Calculated properties

Formula, Space group, System, measured, Theory, Remark, Result
orthorhombic Hg2ZnSeTe2, Imm2, under 6 GPa pressure, -, r2SCAN, -, cell length a 4.271 Å; b lattice parameter 4.309 Å; unit-cell parameter c 18.24 Å; density 7.923 g/cm^3; ⟨dNN⟩ 2.585 Å; shortest Se nearest-neighbour distance 2.439 Å
cubic PdGa2, Fm-3m, -, -, MACE-MPA-0 (machine-learned potential), -, "polycrystalline longitudinal elastic wave velocity vl 3.543 km s⁻¹; speed of sound (shear waves, polycrystal) 1.359 km s⁻¹; Debye temperature ΘD from the average sound velocity 174.9 K"
orthorhombic BaSnO3, Cmcm, -, BaSnO3 (Pm-3m): density 7.24 g/cm³, r2SCAN, -, density 6.939 g/cm^3; ⟨dNN⟩ 2.222 Å; cell length a 3.251 Å; b lattice parameter 11.32 Å; unit-cell parameter c 7.905 Å; average distance between Ba and its 8 nearest neighbours 2.743 Å
cubic NbCoNiAl, F-43m, uniaxially strained by +1% along [111], -, HSE06, -, calculated bandgap energy 0.0 eV
trigonal Rb2AgRhH6, P-3m1, -1.5% biaxial strain parallel to (0001), -, optB88-vdW, -, V/N 16 Å^3/atom
2H-YCuO2, P63/mmc, +2.4% shear strain between [11-20] and [1-100], -, r2SCAN, without LO-TO splitting, top zone-centre optical mode 734 cm⁻¹
trigonal Ta2V2CN, P-3m1, -, -, PET-MAD-S 1.6 (machine-learned potential), -, GH 65.56 GPa; Hill-averaged Young's modulus 178.7 GPa; elastic tensor component C11 374.4 GPa; elastic tensor component C12 92.34 GPa; elastic tensor component C13 148.8 GPa; elastic tensor component C33 443.0 GPa
rhombohedral Rb3Ag3Sb2, R-3m, -, -, PET-OMat-S (machine-learned potential), without LO-TO splitting, top zone-centre optical mode 186 cm⁻¹
hexagonal Ni3Sb, P63/mmc, -, -, r2SCAN-L, -, average DOS within approximately ±0.4 eV of the Fermi level 0.834 states/eV per atom
tetragonal W2IrRh, P4/mmm, -, -, PBEsol, without LO-TO splitting, top zone-centre optical mode 193 cm⁻¹
monoclinic Sr2Ga3Al, Cm, -, -, PBEsol, -, average distance from the Ga site to the atoms in its nearest-neighbour shell 3.024 Å
K2OsO2Br4, I4/mmm, -, -, LDA, -, largest normal-mode wavenumber at the simulation cell's Brillouin-zone center 943.4 cm⁻¹
orthorhombic SrYAuS3, Cmcm, -, -, vdW-DF, doubtful: it includes the strain energy of another functional's geometry, E_f -1.8 eV atom⁻¹
K2Li2SnSe4, C2/m, -, -, r2SCAN, -, lowest optical-branch frequency at the BZ center (negative for an imaginary mode) 70.60 cm⁻¹
tetragonal Zr4Ta4Ag3Au, I4mm, -, -, PET-OMAD-S (machine-learned potential), -, GH 47.64 GPa; Hill-averaged Young's modulus 127.8 GPa; largest normal-mode wavenumber at the simulation cell's Brillouin-zone center 196.4 cm⁻¹; enthalpy of mixing ΔH_mix from the P4/nmm end members ZrTaAg and ZrTaAu -4.042 meV per atom; Poisson's ratio νH in the Hill approximation 0.341; polycrystalline longitudinal elastic wave velocity vl 4.065 km s⁻¹
MgLi2SnTe4, I-4, -, -, PBEsol, -, calculated bandgap energy 1.2 eV
trigonal Ba2ZnH6, P-3m1, -, -, RPA@r2SCAN, -, E_f -0.4 eV atom⁻¹
cubic Fr2TlInBr6, Fm-3m, -, -, r2SCAN, -, cell length a 11.67 Å; density 5.207 g/cm^3; ⟨dNN⟩ 3.024 Å
HfLiNi, I4mm, -, -, PBEsol, -, calculated bandgap energy 0.0 eV
orthorhombic MgLi2SiSe4, Pmn21, -, -, r2SCAN, doubtful, CBM effective mass 0.29 m_e
rhombohedral CsOsF6, R-3m, -, -, MACE-MPA-0+D3(BJ) (machine-learned potential), -, incompressibility 13 GPa
rhombohedral Cd7Se6Te, R3m, -, -, PBEsol, -, E_f -0.5 eV atom⁻¹
cubic WMn2Si, Fm-3m, -, -, HSE06, -, average DOS within approximately ±0.2 eV of the Fermi level 0.090 states/eV per atom
Li3Ag2AuAt6, P31m, -, -, PBEsol, -, "polycrystalline longitudinal elastic wave velocity vl 2.002 km s⁻¹; speed of sound (shear waves, polycrystal) 0.806 km s⁻¹; Debye temperature ΘD from the average sound velocity 82.62 K"
ZrHf2SSe5, P3m1, -0.5% uniaxial strain along [11-20], -, r2SCAN+rVV10, without LO-TO splitting, top zone-centre optical mode 321 cm⁻¹
monoclinic HfPt2S2Se4, Cm, -, -, BEEF-vdW, doubtful: it relaxed to a cell whose proportions differ from the given one's by over 8%, E_f -0.7 eV atom⁻¹
rhombohedral Ag3AuSe2, R-3c, -, "Ag3AuSe2 (fischesserite, I4132): density 9.1 g/cm³ (X-ray density)", r2SCAN, -, density 8.575 g/cm^3; ⟨dNN⟩ 2.624 Å; cell length a 7.372 Å; unit-cell parameter c 16.75 Å; mean Ag-site bond distance (CN = 6) 2.844 Å
cubic MnCo2Sn, Fm-3m, uniaxially strained by -3% along [110], unstrained MnCo2Sn (Fm-3m): saturation moment per atom 1.27 μB, OFR2, -, net spin moment 1.3 Bohr magnetons per atom
EuGe2-type BaSi2, -, -, -, MS-B86bl, -, average DOS within approximately ±0.4 eV of the Fermi level 0.271 states/eV per atom
TiMo3N4, P-3m1, -, -, N12, "doubtful: the average over energy may be far from the value at the Fermi level itself, and can even change the other way", average DOS within approximately ±0.2 eV of the Fermi level 0.427 states/eV per atom
tetragonal HfVSn, I4/mmm, -, -, PBEsol+DMFT, -, largest long-lived d-shell local moment in the paramagnetic state 0.366 μB; maximum instantaneous local moment of a d shell 1.957 μB; m*/m_band 1.306
trigonal MgCd3SeTe3, P3m1, -, -, PBEsol, -, lowest optical-branch frequency at the BZ center (negative for an imaginary mode) 23.92 cm⁻¹; mean κ_lat (T = 300 K) 3.653 W/m-K; 300 K lattice thermal conductivity (LTC) transverse to the c axis 3.861 W/m-K; κL along the c axis at 300 K 3.238 W/m-K; average κL at 300 K (isotopically pure) 3.717 W/m-K